Ta(N(CH3)2)2(NH) adsorbed on N-terminated ε-TaN(10-11) | rev-vdW-DF2 | minimum adsorbate–surface Ta–N distance 2.14 Å | shortest bond between an Ta atom of the adsorbate and an Ta atom of the surface 2.77 Å | minimum adsorbate–surface N–Ta distance 2.17 Å | longest tantalum-nitrogen bond length in the adsorbate 2.18 Å | longest carbon-nitrogen bond length in the adsorbate 1.48 Å